Simulation summary

r2SCAN run on titanium(III) nitride (space group Fm-3m), cleavage fracture on a (100) plane decorated with Ta_Ti substitutional defects, 2.79 Ta per nm² or 1 per 4 primitive cells of the plane, neutral cell, cut between atomic planes 2.12 Å apart, with Ti and N outermost on both sides (remark: not checked against measurements) finished: change in unrelaxed cleavage energy per Ta atom with respect to the pristine crystal = -0.08 eV, maximum traction under rigid separation = 32.3 GPa, relative change in peak traction with respect to the pure crystal = 0.9 %